First-principles data

## the reaction Hf(CH3O)(MeCp)2(CH3)(NH2)* + H* → Hf(CH3O)(MeCp)2(NH2)* + CH4* on Hf/N-terminated HfN(100)
r²SCAN+rVV10//rev-vdW-DF2 results
remark: this method puts whole depositions too far uphill
reaction energy E_rxn, non-interacting separate adsorbates: -0.76 eV

## reaction Ni(Cp)* + H* → Ni* + CpH* on Al-terminated Ni2Al3(10-11)
r²SCAN+rVV10//rev-vdW-DF2 results
remark: this method puts whole depositions too far uphill
reaction energy E_rxn, non-interacting separate adsorbates: 1.20 eV